[PET-OMat-S (machine-learned potential)] TiNiSi2 in Pmmn, (100) surface, 7.7 Å film: surface energy = 1.28 J/m²
[DFT-PBE] Al1 As2 B1 in R3m, (11-20) face, 9.3 Å thick layer: surface energy = 0.52 J/m²
[PET-MAD-S 1.6 (machine-learned potential)] C14 SrMg2 in P63/mmc, (10-10) face, 11.2 Å thick layer: surface energy = 0.58 J/m²
[DFT-PBEsol] Co1 Fe1 Pd1 in I4mm, (110) face, 5.8 Å thick layer: surface energy = 2.23 J/m²
[DFT-PBEsol] Pb1 Sn1 Te2 in R-3m, (11-20) face, 4.5 Å thick layer: surface energy = 0.26 J/m²
[DFT-r2SCAN] C1 N4 Nb5 in I4/m, (001) face, 4.4 Å thick layer (remark: doubtful: it includes the strain energy of another functional's geometry): surface energy = 1.14 J/m²
[DFT-PBE] LiScTe4 in P21/c, (001) surface, 7.0 Å film (remark: doubtful: it includes the strain energy of another functional's geometry): surface energy = 0.14 J/m²
[PET-OMAD-S (machine-learned potential)] Ta3CN2 in Amm2, (010) surface, 4.6 Å film: surface energy = 3.09 J/m²
[PET-OMAD-S (machine-learned potential)] orthorhombic PtSi in Pnma, (001) face, 5.9 Å thick layer: surface energy = 1.62 J/m²
[DFT-PBE] Mg1 O2 in R-3m, (11-20) face, 6.3 Å thick layer (remark: doubtful: it includes the strain energy of another functional's geometry): surface energy = 1.39 J/m²
[DFT-PBEsol] wurtzite ZnTe in P63mc, (11-20) face, 10.9 Å thick layer (remark: doubtful: it includes the strain energy of another functional's geometry): surface energy = 0.29 J/m² [experiment: ZnTe (F-43m): surface energy 0.56 J/m² ((110) face, fracture energy, fracture experiments)]
[DFT-PBE] MoSi2-type Ti2Zn, (001) face, 5.4 Å thick layer (remark: doubtful: it includes the strain energy of another functional's geometry): surface energy = 2.45 J/m²